Calculated properties

* MgO (space group Fm-3m), interstitial Zn, charge +2: HSE06 (partly with r²SCAN force constants) + T-matrix (remark: not checked against measurements; the defect's scattering is probably a little low; a charged defect's resonance can depend on the cell's size) lowest phonon scattering resonance frequency (sharp or broad) from phase-shift analysis 2.6 THz
* 4H-silicon carbide (space group P6$_{3}$mc, No. 186), copper interstitial ($\mathrm{Cu_{i}}$), 4H host, defect charge +1: PBEsol (partly with r²SCAN force constants) + T-matrix (remark: not checked against measurements; the defect's scattering is probably a little low; a charged defect's resonance can depend on the cell's size; from a small supercell, whose images affect the defect strongly) lowest phonon scattering resonance frequency (sharp or broad) from phase-shift analysis 4.8 THz
* α-alumina (space group R-3c, No. 167), silicon substituting for oxygen ($\mathrm{Si_{O}}$), charge state +4, Si relaxed off-center, resembling an interstitial–vacancy pair: HSE06 (partly with r²SCAN force constants) + T-matrix (remark: not checked against measurements; the defect's scattering is probably a little low; a charged defect's resonance can depend on the cell's size) lowest phonon scattering resonance frequency (sharp or broad) from phase-shift analysis 3.8 THz
* ZnInGaO4 (space group R3m), Na on In's site, ordered model, neutral: r²SCAN + T-matrix (remark: not checked against measurements; the real, disordered material conducts heat much less well) lowest phonon scattering resonance frequency (sharp or broad) from phase-shift analysis 2.4 THz
* beta-silicon nitride, calcium substituting for silicon ($\mathrm{Ca_{Si}}$), q = -2: r²SCAN + T-matrix (remark: not checked against measurements; the defect's scattering is probably a little low; a charged defect's resonance can depend on the cell's size; this method makes the pure crystal's conductivity far too high) lowest phonon scattering resonance frequency (sharp or broad) from phase-shift analysis 3.1 THz
* boron nitride (space group F-43m, No. 216), chlorine substituting for nitrogen ($\mathrm{Cl_{N}}$), net charge: +1, unpaired electrons: 1: r²SCAN + T-matrix (remark: not checked against measurements; the defect's scattering is probably a little low; a charged defect's resonance can depend on the cell's size; leaves out scattering by the defect's spin or reorientation) lowest phonon scattering resonance frequency (sharp or broad) from phase-shift analysis 11 THz
* C (space group Fd-3m), interstitial W, neutral: r²SCAN + T-matrix (remark: not checked against measurements) lowest phonon scattering resonance frequency (sharp or broad) from phase-shift analysis 5.2 THz
* tetragonal germanium dioxide, magnesium interstitial ($\mathrm{Mg_{i}}$), q = +2: HSE06 (partly with r²SCAN force constants) + T-matrix (remark: not checked against measurements; the defect's scattering is probably a little low; a charged defect's resonance can depend on the cell's size) lowest phonon scattering resonance frequency (sharp or broad) from phase-shift analysis 3.7 THz
* B4 zinc oxide, yttrium substituting for zinc ($\mathrm{Y_{Zn}}$), q = +1: PBEsol (partly with r²SCAN force constants) + T-matrix (remark: not checked against measurements; the defect's scattering is probably a little low; a charged defect's resonance can depend on the cell's size) lowest phonon scattering resonance frequency (sharp or broad) from phase-shift analysis 1.7 THz
* w-aluminum nitride, chlorine substituting for nitrogen ($\mathrm{Cl_{N}}$), q = +2: PBEsol (partly with r²SCAN force constants) + T-matrix (remark: not checked against measurements; the defect's scattering is probably a little low; a charged defect's resonance can depend on the cell's size) lowest phonon scattering resonance frequency (sharp or broad) from phase-shift analysis 4.9 THz
* wurtzite BeO (space group P63mc), C on Be's site, charge -2, C relaxed off the site, like an interstitial beside a vacancy: HSE06 (partly with r²SCAN force constants) + T-matrix (remark: not checked against measurements; the defect's scattering is probably a little low; a charged defect's resonance can depend on the cell's size) lowest phonon scattering resonance frequency (sharp or broad) from phase-shift analysis 5.2 THz
* beta-Ga2O3 (space group C2/m), Cd on Ga's site, octahedral Ga site, charge -1: PBEsol (partly with r²SCAN force constants) + T-matrix (remark: not checked against measurements; the defect's scattering is probably a little low; a charged defect's resonance can depend on the cell's size) lowest phonon scattering resonance frequency (sharp or broad) from phase-shift analysis 2.4 THz